At the RPA@PBEsol//r2SCAN+rVV10 level, the reaction H2O(g) → O(surface) + H2(g) on Ge(100)-(2×1) with each dimer capped by two H, one per atom, plus 0.8 adsorbed O per nm² (1.28 nm² supercell) (remark: r2SCAN+rVV10 missed its lab check on metals) shows a coverage-averaged reaction energy, 0 → this coverage of 0.00 eV.